Computed values

Formula & Symmetry & System & Method & Remark & Result \\
\hline
RuCoYGe2 & I-4m2, No. 119 & (100) face, film 10.1 angstroms in thickness & DFT-PBEsol & - & surface energy 2.08 J/m2 \\
Ga2AlB2P5 & Cm & - & DFT (LDA) & - & hole mass (harmonic mean over directions) 0.285 m_e \\
Rb2InBiBr6 & R3 & Sr substituting for Rb (site 1 of 2), 1 in 6 & PET-OMat-S (machine-learned potential) & - & substitution energy -0.76 eV \\
B5As3Sb2 & C2 & (100) surface, 15.7 Å film & DFT-PBEsol & - & surface energy 1.66 J/m2 \\
HfTi3P2 & I4mm & (100) surface, 7.2 Å film & DFT-PBEsol & - & density of states within about 0.2 eV of the Fermi level 1.088 states/eV per atom \\
Ag2NaK3As2 & Pm, No. 6 & - & DFT-r2SCAN & - & lattice constant a 6.216 Å; lattice constant b 5.875 Å; lattice constant c 6.333 Å \\
Al2CoMnAg4S8 & C2, No. 5 & - & MACE-MPA-0 (machine-learned potential) & - & energy of formation -0.48 eV/atom \\
AlIn5N5As & P1, No. 1 & Cd on the In site (Cd_In) (site 3 of 5), 1 of 10 replaced & DFT (LDA) & doubtful: it includes the strain energy of another functional's geometry & substitution energy 0.65 eV \\